{"formula": "Ge2ScBiSeTe4", "sg": "Cm", "xc": "DFT-PBEsol", "remark": "doubtful: the cell and its end members may not have kept one structure", "enthalpy of mixing ΔH_mix from the Cm end members Ge2Bi2SeTe4 and Ge2Sc2SeTe4 [meV per atom]": 13.55}